r2SCAN+rVV10 gives CHF3 adsorbed on hydroxylated β-Ga2O3(010) with 5.8 terminal OH and 5.8 bridging OH per nm² (adsorbed without dissociation, 0.73/nm²) a substrate deformation energy E_def,sub of 0.07 eV, an adsorbate preparation energy of 0.03 eV, an interaction term of the adsorption energy, with adsorbate and surface in their deformed geometries of -0.69 eV, a nonlocal dispersion contribution to the adsorption energy of -0.24 eV, a ΔZPE_ads of 0.02 eV and a highest normal-mode wavenumber of the adsorbate in the harmonic approximation of 3126 cm^-1. LAK on r2SCAN geometries predicts that an O atom (bonded to 4 Zn; 2.73 Å from the defect) at an O vacancy (charge +2; the missing O was bonded to 1 Ga and 3 Zn; nearest metals Zn at 1.7 Å, Ga at 2.3 Å, Ga at 2.6 Å, Zn at 2.8 Å and Zn at 2.8 Å) in amorphous In-Ga-Zn-O (In:Ga:Zn = 1:3:6) (remark: such values missed their lab check; a learned potential made the glass; includes a lasting rearrangement of the glass) has a ¹⁷O QCC (C_Q) of -1.51 MHz. LAK on r2SCAN geometries gives an O atom (bonded to 1 In and 2 Ga; 3.56 Å from the defect) (the lower in coupling of 2 such) at an O vacancy holding two H (charge +2; as one H on metal and a hydroxyl; the missing O was bonded to 1 In, 1 Ga and 1 Zn; nearest metals Zn at 1.9 Å, Ga at 2.1 Å, In at 2.9 Å, Ga at 3.3 Å and Ga at 3.3 Å) in amorphous In-Ga-Zn-O (In:Ga:Zn = 1:2:1) (remark: such values missed their lab check; a learned potential made the glass; the sign means little, as η is near 1) a ¹⁷O QCC (C_Q) of -3.49 MHz. LAK on r2SCAN geometries predicts that a Zn atom (bonded to 5 O; 3.95 Å from the defect) at interstitial H (charge -1; as H on metal; nearest metals In at 1.9 Å, In at 2.1 Å, Zn at 2.7 Å, Zn at 2.9 Å and In at 3.1 Å) in amorphous In-Ga-Zn-O (In:Ga:Zn = 5:1:6) (remark: such values missed their lab check; a learned potential made the glass; usually not the lowest form at this charge; the sign means little, as η is near 1) has a ⁶⁷Zn NMR quadrupolar coupling parameter C_Q of 23.4 MHz. HSE predicts that a defect pair of carbon-site phosphorus and silicon-site vanadium in 4H-SiC (4H polytype, charge 0, spin 1, on the quasi-cubic site of C and the quasi-cubic site of Si, about C3v symmetry, nucleus: C with 4 Si at 1.93 to 1.94 Å and 1 V at 2.47 Å, 2.47 Å from the atom with the most spin) has a ¹³C Fermi contact term a of -2.40 MHz, a dipolar ¹³C hyperfine coupling constant T (A∥ = a_iso + 2T) of 0.16 MHz, a Voronoi spin population of the atom of 0.025 electrons and a spin-up minus spin-down p occupation in the atom's PAW sphere of 0.008 electrons. r²SCAN gives a tantalum interstitial defect (Ta_i) in C-type La2O3 a tantalum Bader net charge at a total defect charge of +5 of 2.89 e, a tantalum Bader net charge at a total defect charge of +4 of 2.57 e, a tantalum Bader net charge at a total defect charge of +3 of 2.20 e, a tantalum Bader net charge at a total defect charge of +2 of 1.65 e, a tantalum Bader net charge at a total defect charge of +1 of 1.36 e and a tantalum Bader net charge at a total defect charge of 0 of 1.15 e. PBEsol (partly with r2SCAN force constants) + T-matrix and Boltzmann transport predicts that a boron interstitial defect (B_i) in c-Si (q = -1, no scattering by free electrons or holes) (remark: the same calculation in r2SCAN missed its lab check on dopants that give free carriers; rough, as its electronic state depends on the k-points; sensitive to a small gap between the defect's levels) has a κL at 300 K with 1 × 10¹⁷ defects/cm³ of 131 W/(m K), a phononic thermal conductivity at 300 K with 1 × 10¹⁸ defects per cubic centimeter of 128 W/(m K), a lattice thermal conductivity at 300 K for a defect concentration of 1 × 10¹⁹ cm⁻³ of 107 W/(m K) and a κph (T = 300 K, N_def = 1 × 10²⁰ cm⁻³) of 57.7 W/(m K). RPBE//r2SCAN+rVV10 gives the reaction Ga(CH3)3(g) → Ga(CH3)2* + CH3* (dissociative adsorption) at two atoms of one trimer (bare As and bare As) on clean InAs(111)B-2×2 (1.92 nm² cell) (remark: not checked against measurements; other bonds change too) an E(product) − E(separated reactants) of 1.13 eV. rev-vdW-DF2 predicts that (CH3)3CNH2* → CH3C(CH2)(CH3)NH2* + H* on Mo(110) precovered with 10.7 F/nm² (slab cell with a surface area of 1.12 nm²) (remark: this method missed its lab check on clean surfaces' barriers; the layer has a lower arrangement that the search missed; the layer rearranges into a higher form than its reference, and a lower one may exist; any barrier to entering the layer is left out) has an Ea,app (from the gas-phase reactant) of -0.66 eV. RPBE on r2SCAN geometries predicts that Ca dissolved in Nb [#229] (remark: the same calculation in r2SCAN missed its lab check on differences between solutes) has an equilibrium activation energy for diffusion by the vacancy mechanism, relative to its most stable site of 2.55 eV. r²SCAN predicts that an O atom (bonded to 3 Zn; 1.62 Å from the defect) at interstitial H (charge -1; as a hydroxyl; nearest metals Zn at 2.5 Å, Zn at 2.5 Å, Zn at 2.5 Å, Zn at 2.6 Å and Zn at 3.1 Å) in amorphous oxide of In and Zn in the atomic ratio 1:5 (remark: such values missed their lab check; a learned potential made the glass; it may ionize in a larger cell; metals trap two of the electrons, and in HSE06 such forms are almost never as stable as charge +1; the sign means little, as η is near 1) has a ¹⁷O QCC (C_Q) of -3.17 MHz and a η (EFG) of 0.93. r²SCAN gives a Ga atom (bonded to 4 O; 2.51 Å from the defect) at interstitial H (charge -1; as a hydroxyl; nearest metals Ga at 2.5 Å, In at 2.7 Å, Ga at 2.8 Å, Ga at 3.0 Å and In at 3.1 Å) in amorphous In-Ga oxide (In:Ga = 1:2) (remark: such values missed their lab check; a learned potential made the glass; metals trap two of the electrons, and in HSE06 such forms are almost never as stable as charge +1; the sign means little, as η is near 1) a C_Q (e²qQ/h) of ⁷¹Ga of -8.1 MHz and a η (EFG) of 0.96.